DFT results

Formula, Symmetry, System, Functional, Remark, Result
Ca2BiNbO6, P4/mmm, -, DFT (PBE), -, atomic volume 15.4 Å³/atom
CdPTe3, "C2/m, monoclinic", -, PBEsol+D3(BJ), -, theoretical band-gap energy 0.26 eV
MoReS2Se2, -, "2D form, in-plane uniaxial ε = +1.5%, ⊥ shortest lattice translation", PBE+SOC, doubtful, workfunction 4.75 eV
Cs2CuNbSe4, "Fddd, orthorhombic", pressure: 1 GPa, HSEsol, -, theoretical smallest direct gap 2.859 eV